Calculations on FeLa6Cl11 (C2/m, monoclinic) with r²SCAN+rVV10 yield an energy above the convex hull of 0.0 meV per atom, a cohesive energy (E_coh) of 4.84 eV atom⁻¹ and a theoretical density of 4.30 g/cc.
With HSE06, we obtain for NpCdCl6 (C2/m, monoclinic) a calculated band-gap energy of 3.44 eV.
Calculations on AlPt2Mg4Ge (P-6m2, hexagonal) with r2SCAN yield a number of electrons in occupied 4p states per Ge atom of 3.6 and a Ge 4p-band center vs. E_F (occupied states) of -3.72 eV.
With r²SCAN+SOC, we obtain for AgCaF5 (P-1, triclinic) an electronic band gap at the r2SCAN+SOC level of 1.45 eV.
Calculations on Cu2Eu (Imma, orthorhombic) with r2SCAN yield a mean atomic volume of 19.1 Å³ per atom.
With r2SCAN, we obtain for TbRuGa3 (Pm-3m) a real dielectric function ε_1(633 nm) of 3.1 and a dielectric loss factor ε″ at 633 nm wavelength of 22.
With r²SCAN+rVV10, we obtain for C12H12Cl4N2Pt (P-1, triclinic) an energy above the convex hull of 188 meV per atom, a cohesive energy (E_coh) of 4.76 eV atom⁻¹, a theoretical density of 2.47 g/cc and a spin-orbit-corrected formation energy per atom of -0.196 eV atom⁻¹.
Calculations on Sn4Pd5Sr2 (Fmmm, orthorhombic) with r2SCAN yield an electronic DOS at the Fermi energy of 0.57 per eV per atom.
With r2SCAN, we obtain for Zn2Ni2MgLa (P-3m1, trigonal) a minimum nickel–zinc bond distance d_min of 2.45 Å, a minimum magnesium–zinc bond distance d_min of 2.75 Å and a minimum lanthanum–nickel bond distance d_min of 3.22 Å.
Calculations on C5H16Cl2O9P2Zn (P-1, triclinic) with r²SCAN+rVV10 yield a number of electrons in occupied 3d states per Zn atom of 10, an occupied Zn 3d band center relative to the valence band maximum of -3.25 eV, a number of electrons in occupied 1s states per H atom of 0.6, an occupied H 1s band center relative to the valence band maximum of -4.67 eV, a number of electrons in occupied 2p states per C atom of 3.0 and an occupied C 2p band center relative to the valence band maximum of -4.02 eV.
With r2SCAN, we obtain for Fe2CoAl8 (C2/m) an E_form of -0.18 eV atom⁻¹.
Calculations on P2S3 (P21/c, monoclinic) with HSE06 yield a calculated band-gap energy of 3.14 eV.
With r²SCAN shifted to the HSE06 gap, we obtain for SnGaCuS4 (I-4, tetragonal) an ordinary index n_o at 589 nm (E ⊥ c) of 3.06 and a RI at 589 nm (along c) of 2.84.
Calculations on magnetoplumbite-type Al12CaO19 with r2SCAN yield an electron effective mass of 0.45 mₑ.
Calculations on Cu2SrO4 (I41/a, tetragonal) with HSE06 yield a calculated band-gap energy of 2.31 eV.
Calculations on AlGaAg2S4 (I-4, tetragonal) with r²SCAN+SOC yield a hole-band spin splitting of 3 meV, a linear spin-splitting coefficient for holes of 0.07 eV Å and a conduction-electron spin splitting of 0.00 meV.
With r2SCAN, we obtain for Sr2Zn4In3Al (P-4m2) a real dielectric function ε_1(633 nm) of -3.5 and a dielectric loss factor ε″ at 633 nm wavelength of 23.
With r²SCAN+rVV10, we obtain for Tm2TbNa3Te6 (C2/m, monoclinic) an electron mass parallel to the a-axis of 0.39 mₑ, an electron m* (∥ b) of 0.39 mₑ and an out-of-plane (⊥ ab) electron effective mass m* of 0.64 mₑ.
Calculations on Nb2MgRa3O9 (P-3m1, trigonal) with r2SCAN yield an electron effective mass of 1.20 mₑ.
With r²SCAN+rVV10, we obtain for As2O3 (P42/n) an energy above the convex hull of 43 meV per atom, a cohesive energy (E_coh) of 4.19 eV atom⁻¹ and a theoretical density of 3.85 g/cc. As measured, As2O3 (cubic, Fd-3m) has a density of 3.874 g/cm³. As measured, As2O3 (phase not stated) has a cohesive energy of 4.16 eV per atom (heats of formation).
Calculations on Bi3Pt (Im-3, cubic) with r²SCAN+rVV10 yield an EFG V_zz (Bi) of -13.8 ×10²¹ V/m², a Bi quadrupolar asymmetry parameter η_Q of 0.78, a Bi quadrupolar coupling magnitude of 141 MHz and a highest zero-field quadrupole resonance frequency of the Bi nuclei of 22.3 MHz.
With r2SCAN, we obtain for TiW3B4 (Pmm2) an E_form of -0.60 eV atom⁻¹.
With r2SCAN, we obtain for Pt3PdHf2 (P4mm, tetragonal) an imaginary dielectric function ε_2 (interband only) at 3 eV of 12 and an imaginary dielectric function ε_2 (interband only) at 5 eV of 15.
With r2SCAN, we obtain for Bi2AlTi4 (I4/mcm, tetragonal) a mean atomic volume of 20.4 Å³ per atom.